YCo2Ge2 [I4/mmm], -3% biaxial strain in the (001) plane / DFT (r2SCAN) / strain component in the direction normal to (001): 2.763 %
Ti3Cu4 [I4/mmm], -2% biaxial strain in the (001) plane / DFT (r2SCAN) / strain component in the direction normal to (001): 2.328 %
Ga<sub>3</sub>Sc<sub>2</sub>La [P4/mmm], (001) plane strained biaxially by +0.8% / DFT (r2SCAN) / strain component in the direction normal to (001): -0.780 %
Al2CO [P-4m2], -1% biaxial strain in the (001) plane / DFT (r2SCAN) / strain component in the direction normal to (001): 1.397 %
Ta3Pd2 [I4/mmm], +1% biaxial strain in the (001) plane / DFT (r2SCAN) / strain component in the direction normal to (001): -1.135 %
Li₂MnSe₄Sn [I4̄], +1.5% biaxial strain in the (001) plane / hybrid DFT (HSE06) / strain component in the direction normal to (001): -1.891 %
HgNa<sub>2</sub>Se<sub>2</sub> [I4/mmm], (001) plane strained biaxially by -1.6% / DFT (r2SCAN) / strain component in the direction normal to (001): 0.299 %
CuAu-I-type PdMn, (001) plane strained biaxially by -0.5% / DFT (r2SCAN) / strain component in the direction normal to (001): 0.668 %
Al<sub>2</sub>GaPAs<sub>2</sub> [I-4m2], (001) plane strained biaxially by +2.4% / DFT (PBEsol) / strain component in the direction normal to (001): -2.459 %
Sr4Ti3O10 [I4/mmm], +1% biaxial strain in the (001) plane / DFT (r2SCAN) / strain component in the direction normal to (001): -0.642 %
Sn<sub>4</sub>PtIr [P4/mmm], (001) plane strained biaxially by -1.6% / DFT (r2SCAN) / strain component in the direction normal to (001): 1.847 %
Y8Si5C [I-4], +1.2% biaxial strain in the (001) plane / DFT (r2SCAN) / strain component in the direction normal to (001): -0.459 %
Mg<sub>4</sub>SeTe<sub>3</sub> [I-42m], (001) plane strained biaxially by +1.6% / DFT (r2SCAN) / strain component in the direction normal to (001): -2.209 %
ZrS [P4/nmm], +1% biaxial strain in the (001) plane / DFT (r2SCAN) / strain component in the direction normal to (001): -0.780 %
Ga<sub>2</sub>Fe<sub>2</sub>YC [P4/mmm], (001) plane strained biaxially by -3% / DFT (r2SCAN) / strain component in the direction normal to (001): 2.362 %
Mo<sub>5</sub>Nb<sub>2</sub>Ta [I4/mmm], (001) plane strained biaxially by -0.5% / DFT (r2SCAN) / strain component in the direction normal to (001): 0.367 %